DFT results

Compound, Case, Theory, Remark, "Detachment energy of sulfur as a free atom, with the charge state staying at +2 [eV]", "Sulfur binding energy (positive when bound, relative to the free atom) for EF at the top of the valence band of amorphous InGaZnO4 [eV]", "S binding energy with EF at midgap of a-InGaZnO4 (free-atom reference, positive = bound) [eV]"
an O vacancy with added S near the interface of amorphous SiO2 on amorphous InGaZnO4, 1.3 Å into the amorphous InGaZnO4 from interface 1, r²SCAN, one site in one model; a lower structure may be missing; includes a wider rearrangement of the stack; not checked against measurements, 2.34, 3.80, 2.34